DFT results

According to r2SCAN meta-GGA, triclinic InB3AsPSb2 (No. 1) has a volume of 18.4 Å³/atom.

At the HSE06 hybrid DFT level, MgAlGaSnAs4 (I-4) shows an energy of formation of -0.45 eV/atom.

According to r2SCAN meta-GGA, TaCu2In (Fm-3m) (+2% biaxial strain in the (110) plane) has a lowest optical phonon at the zone centre (negative if imaginary) of 118.9 cm⁻¹.

According to LDA (VWN), tetragonal Mo2ZrB2 (No. 139) (lattice parameters set to ZrV2B2 values) has a density of states within about 0.2 eV of the Fermi level of 0.290 states/eV per atom.

At the optB88-vdW level, monoclinic Pt2SnNbSe8 (No. 10) shows a volume of 24.0 Å³/atom.

In experiments on Si (Fd-3m), the smallest direct gap is 3.4 eV (300 K). According to SCAN0, bct Si (No. 139) has a calculated smallest direct gap of 1.763 eV.

At the HSE06 hybrid DFT level, orthorhombic Al4Hg3ZnSr2 (No. 38) shows a density of states within about 0.4 eV of the Fermi level of 0.288 states/eV per atom, a highest zone-centre vibration of the computed cell of 267.6 cm⁻¹ and an energy of mixing from SrZn2Al2 and SrHg2Al2 in the I4/mmm structure of -10.90 meV/atom.

According to r2SCAN meta-GGA, Cu2ZnSiS2Se2 (Fmm2) has a volume of 19.4 Å³/atom.

According to MACE-MPA-0+D3(BJ) (machine-learned potential), rhombohedral ordered InTe0.5Se0.5 (No. 160) has a bulk modulus of 25 GPa.

At the r2SCAN meta-GGA level, monoclinic SrS3 (No. 7) shows an energy of formation of -1.23 eV/atom.

According to Stillinger-Weber (force field), rhombohedral ZnCdSeTe (No. 160) ((10-10) biaxial strain, ε = +1.6%) has a volume of 28.6 Å³/atom.

According to SevenNet-l3i5 (machine-learned potential), Cu3Hg2In3Te8 (P-4) has a volume of 32.6 Å³/atom.

At the r2SCAN meta-GGA level, trigonal Al3GaIn2P6 (No. 157) shows a static permittivity of 10.7.

At the HSE06 hybrid DFT level, orthorhombic Cu2Ru (No. 63) (remark: doubtful: it includes the strain energy of another functional's geometry) shows an energy of formation of 0.33 eV/atom.

At the r2SCAN meta-GGA level, trigonal AlAgS2 (No. 156) ((10-10) biaxial strain, ε = -0.5%) (remark: without LO-TO splitting) shows a top optical phonon of 447 cm-1.

According to HISS+SOC, YZr2Cu (P4mm) has a volume of 22.9 Å³/atom.

At the HSE06 hybrid DFT level, cubic AlNiAs (No. 216) (remark: without LO-TO splitting) shows a top optical phonon of 276 cm-1.

According to DFT-LDA, trigonal SnZrHf2Se8 (No. 156) (remark: doubtful: it includes the strain energy of another functional's geometry) has an energy of formation of -1.07 eV/atom.

According to r2SCAN meta-GGA, trigonal ZrRb2Cl6 (No. 164) (remark: without LO-TO splitting) has a top optical phonon of 327 cm-1.

According to r²SCAN+SOC, monoclinic Sn2CdPbSe4 (No. 10) has a calculated band gap of 0.00 eV.

According to optB86b-vdW, tetragonal InNi5Te (No. 123) has a volume of 14.1 Å³/atom.

According to MS0, rhombohedral TiPbLa2O6 (No. 148) has a hole mass (harmonic mean over directions) of 0.852 m_e.

According to DFT (PBEsol), cubic ordered Hf0.5Zr0.5Mn2 (No. 216) (uniaxial [110] strain of +0.5%) has a net moment of 0.45 μB/atom.

According to HSE06 hybrid DFT, tetragonal Ga2V2Y (No. 139) (under 10 GPa pressure) has a density of states within about 0.2 eV of the Fermi level of 0.661 states/eV per atom.